crystal  symmetry  case  theory  result
NaNbI2Cl6  P-1  gap: HSE06, wavelength: 620, thickness: 500  r2SCAN  calculated Kane energy at the minimum direct band gap 0.09 eV
AgWO3(OH)·H2O  P21  gap: HSE06, wavelength: 589, thickness: 500  r2SCAN+rVV10  calculated Kane energy at the minimum direct band gap 0.00 eV
CaAl2Se4  Cccm  -  r2SCAN  calculated Kane energy at the minimum direct band gap 0.18 eV
Rb3Ag3As2  R-3m  -  r2SCAN+rVV10  calculated Kane energy at the minimum direct band gap 3.44 eV; calculated blueshift of the optical absorption onset from the electronic band gap 0.03 eV
monoclinic SnWO4 (tin tungstate)  P2_1/c  -  r2SCAN+rVV10  calculated Kane energy at the minimum direct band gap 0.00 eV
monoclinic RbBrCl4  C2/m  -  r2SCAN+rVV10  calculated Kane energy at the minimum direct band gap 0.00 eV
ilmenite TiSnO3  -  -  r2SCAN+rVV10  calculated Kane energy at the minimum direct band gap 1.04 eV
monoclinic WTeO5  P2_1  gap: HSE06, wavelength: 589, thickness: 500  r2SCAN+rVV10  calculated Kane energy at the minimum direct band gap 0.09 eV
monoclinic NaAuH3  C2/m  -  r2SCAN  calculated Kane energy at the minimum direct band gap 7.69 eV
K2In2SiS4  P21  -  r2SCAN  calculated Kane energy at the minimum direct band gap 0.63 eV
orthorhombic Sc2Hf2O7  Amm2  -  r2SCAN  calculated Kane energy at the minimum direct band gap 0.02 eV
orthorhombic LaSi2P6  Cmc2_1  -  r2SCAN+rVV10  calculated Kane energy at the minimum direct band gap 0.17 eV
rhombohedral Sr2NH (strontium nitride hydride)  R-3m  -  r2SCAN  calculated Kane energy at the minimum direct band gap 0.04 eV; calculated blueshift of the optical absorption onset from the electronic band gap 0.11 eV
orthorhombic GeS (germanium monosulfide)  Imm2  -  r2SCAN+D4  calculated Kane energy at the minimum direct band gap 0.04 eV
In2ZrOF4  Pnma  -  r2SCAN+rVV10  calculated Kane energy at the minimum direct band gap 2.79 eV
orthorhombic Ti3O3N2  Cmcm  -  r2SCAN  calculated Kane energy at the minimum direct band gap 1.05 eV